Calculated properties

polar Pca2₁ Hf₀.₅Zr₀.₅O₂ containing Ba on 3.12% of cation sites together with compensating O-site vacancies on 1.56% of O sites, (001) film at +2% biaxial strain, one quasi-random Zr16Hf15BaO63 cell by r2SCAN+rVV10 -> mean Born dynamical charge of Ba 2.83 e, mean Born dynamical charge of Hf 5.23 e, mean Born dynamical charge of Zr 5.29 e, mean Born dynamical charge of O -2.64 e
monoclinic (P21/c) ZrO2 with Ba on 6.25% of the cation sites and compensating vacancies on 3.12% of the O sites, clamped to the polar phase's (111) plane at -2% biaxial strain, in its own lowest orientation, one quasi-random Zr30Ba2O62 cell by r2SCAN+rVV10 -> mean Born dynamical charge of Ba 2.88 e, mean Born dynamical charge of Zr 5.29 e, mean Born dynamical charge of O -2.65 e
HfO₂ with the monoclinic P21/c structure, Ba acceptors on 3.12% of the cation sublattice, O-site vacancies (1.56%) providing charge compensation, clamped to the polar phase's (001) plane at +1% biaxial strain, in its own lowest orientation, one quasi-random Hf31BaO63 cell by r2SCAN+rVV10 -> mean Born dynamical charge of Ba 2.88 e, mean Born dynamical charge of Hf 5.11 e, mean Born dynamical charge of O -2.56 e
polar Pca2₁ ZrO₂ containing Ba on 3.12% of cation sites together with compensating O-site vacancies on 1.56% of O sites, (001) film at -1% biaxial strain, one quasi-random Zr31BaO63 cell by r2SCAN+rVV10 -> mean Born dynamical charge of Ba 2.87 e, mean Born dynamical charge of Zr 5.36 e, mean Born dynamical charge of O -2.68 e
Hf₀.₅Zr₀.₅O₂ with the monoclinic P21/c structure, Ba acceptors on 3.12% of the cation sublattice, O-site vacancies (1.56%) providing charge compensation, stress-free, one quasi-random Zr16Hf15BaO63 cell by r2SCAN+rVV10 -> mean Born dynamical charge of Ba 2.88 e, mean Born dynamical charge of Hf 5.18 e, mean Born dynamical charge of Zr 5.24 e, mean Born dynamical charge of O -2.61 e
polar Pca2₁ Hf₀.₅Zr₀.₅O₂ containing Ba on 6.25% of cation sites together with compensating O-site vacancies on 3.12% of O sites, stress-free, one quasi-random Hf15Zr15Ba2O62 cell by r2SCAN+rVV10 -> mean Born dynamical charge of Ba 2.85 e, mean Born dynamical charge of Hf 5.21 e, mean Born dynamical charge of Zr 5.27 e, mean Born dynamical charge of O -2.63 e
polar Pca2₁ HfO₂ containing Ba on 3.12% of cation sites together with compensating O-site vacancies on 1.56% of O sites, stress-free, one quasi-random Hf31BaO63 cell by r2SCAN+rVV10 -> mean Born dynamical charge of Ba 2.86 e, mean Born dynamical charge of Hf 5.18 e, mean Born dynamical charge of O -2.60 e